YPtBi [F-43m] | r2SCAN+rVV10 | ε″ (interband, 3 eV) 14 | ε″ (interband, 5 eV) 9.9
CmPN3 [#4] | r²SCAN | principal component of the electric field gradient at the phosphorus site 1.70 ×10²¹ V/m² | ηQ(P) 0.27
Rb2MgTlSb2 [#72] | r2SCAN+rVV10 | DOS-weighted average of E − EF over occupied Sb 5s states -8.85 eV | Sb 5p orbital occupancy per atom 4.3 | DOS-weighted average of E − EF over occupied Sb 5p states -1.95 eV
SnAs2Te4 [#166] | r2SCAN+rVV10 | stiffness matrix element C11 90.9 GPa | stiffness matrix element C12 22.7 GPa | stiffness matrix element C13 23.6 GPa | stiffness matrix element C33 34.9 GPa | stiffness matrix element C44 29.9 GPa | stiffness matrix element C14 14.9 GPa
C22H18Ag4N4O8 [#2] | r2SCAN+rVV10 | Ag 4d orbital occupancy per atom 9.9 | centre of gravity of the occupied Ag 4d states with respect to the top of the valence band -1.61 eV | C 2p orbital occupancy per atom 2.5 | centre of gravity of the occupied C 2p states with respect to the top of the valence band -5.51 eV | O 2p orbital occupancy per atom 4.7 | centre of gravity of the occupied O 2p states with respect to the top of the valence band -3.57 eV
Mg11Ni4In9 [#65] | r²SCAN | principal component of the electric field gradient at the nickel site 0.75 ×10²¹ V/m² | ηQ(Ni) 0.27 | modulus of the nickel nuclear quadrupole coupling e²Qq/h 2.93 MHz | maximum nickel nuclear quadrupole resonance (NQR) frequency 1.48 MHz
CaIn2SnO6 [R3] | r²SCAN | r2SCAN band gap before spin-orbit correction 2.40 eV
La2Y3Co2 [#12] | r²SCAN | Co 3d orbital occupancy per atom 8.0 | DOS-weighted average of E − EF over occupied Co 3d states -1.95 eV
TiFeRuGa [#119] | r²SCAN | density of states at the Fermi level 0.27 per eV per atom
Ba3Pt7B2 [#166] | r²SCAN | maximum ρλ over the transport axes 45.1 ×10⁻¹⁶ Ω m²
Ca2Ag4Zn3In [P-4m2] | r²SCAN | absorption cross section per unit volume of a small sphere in water from 400 to 700 nm 30 μm²/μm³ | absorption cross section per unit volume of a small sphere in water from 700 to 1350 nm 2.4 μm²/μm³
Tl3Ca2Cl7 [#65] | r2SCAN+rVV10 | density of states effective mass for electrons 1.3 m_e | effective density of states at the conduction band edge at 300 K 3.9e+19 cm⁻³ | ΔE to next CB 0.03 eV | effective mass (holes) 5.8 m_e | valence band DOS mass 12 m_e | NV (300 K) 1e+21 cm⁻³